Q: What does PBEsol on r2SCAN geometries give for nickel diffusion by exchange with a vacancy in RhSi in Pnma (Rh sublattice, paired with V_Rh, lattice parameters b < a < c) (remark: the same calculation in r2SCAN missed its lab check)?
A: The activation energy of diffusion at a fixed vacancy concentration is 2.59 eV.

Task: estimate the optB86b-vdW on r2SCAN geometries result for tantalum diffusion by exchange with a vacancy in RuTi in Pm$\bar{3}$m (from substitutional Ta on the Ru sublattice plus an Ru vacancy, the most stable pair having Ta on an Ti site) (remark: the same calculation in r2SCAN missed its lab check; an upper bound).
Answer: activation energy of diffusion at a fixed vacancy concentration 4.09 eV